| Crystal | Symmetry | System | Theory | Remark | Result |
|---|---|---|---|---|---|
| Ca3MoO6 | C2/m, #12 | - | DFT-LDA | doubtful | directional harmonic mean hole mass ⟨1/mh*⟩⁻¹ 4.251 m_0 |
| Ba2PbTiO6 | Fm-3m, #225 | +2% biaxial strain in the (001) plane | DFT (PBEsol) | doubtful | directional harmonic mean hole mass ⟨1/mh*⟩⁻¹ 1.198 m_0 |
| Ac2SiI2 | P-3m1, #164 | -2% biaxial strain in the (0001) plane | rMS-RPBEl | - | directional harmonic mean hole mass ⟨1/mh*⟩⁻¹ 0.408 m_0 |
| ordered MgS0.125Se0.875 | P3m1, #156 | - | vdW-DF-C09 | - | directional harmonic mean hole mass ⟨1/mh*⟩⁻¹ 0.722 m_0 |
| LaBiO3 | C2/m, #12 | - | r2SCAN meta-GGA | - | directional harmonic mean hole mass ⟨1/mh*⟩⁻¹ 2.864 m_0 |
| ordered In0.6Al0.4P | R3m, #160 | -1% biaxial strain in the (11-20) plane | r2SCAN meta-GGA | - | directional harmonic mean hole mass ⟨1/mh*⟩⁻¹ 0.293 m_0; energy difference ΔE with respect to the unstrained lattice 2.324 meV atom⁻¹; average in-plane normal stress (+ tensile, − compressive) -1.569 GPa |
| Pb5S2SeTe2 | I4mm, #107 | +1% biaxial strain in the (110) plane | r2SCAN meta-GGA | - | directional harmonic mean hole mass ⟨1/mh*⟩⁻¹ 0.290 m_0; energy difference ΔE with respect to the unstrained lattice 1.672 meV atom⁻¹; average in-plane normal stress (+ tensile, − compressive) 0.866 GPa |
| SiH3Br (monobromosilane) | Cmc2_1, #36 | - | GLLB-SC | - | directional harmonic mean hole mass ⟨1/mh*⟩⁻¹ 1.781 m_0 |
| C10H14N4NiO10 | P-1 | at 2 GPa | rVV10 | doubtful | directional harmonic mean hole mass ⟨1/mh*⟩⁻¹ 7.638 m_0 |
| Ga2Al5P7 | R3m, #160 | +2% uniaxial strain along [11-20], other dimensions held | r2SCAN meta-GGA | - | directional harmonic mean hole mass ⟨1/mh*⟩⁻¹ 0.347 m_0; energy difference ΔE with respect to the unstrained lattice 4.156 meV atom⁻¹; uniaxial normal stress (compression negative) 3.272 GPa |
| SrCaHf2O6 | P4/mmm, #123 | - | rev-vdW-DF2 | doubtful | directional harmonic mean hole mass ⟨1/mh*⟩⁻¹ 1.250 m_0 |
| C2H12F6N6Ti | C2/m, #12 | -1.2% biaxial strain in the (001) plane | r²SCAN+D3(BJ) | doubtful | directional harmonic mean hole mass ⟨1/mh*⟩⁻¹ 2.335 m_0 |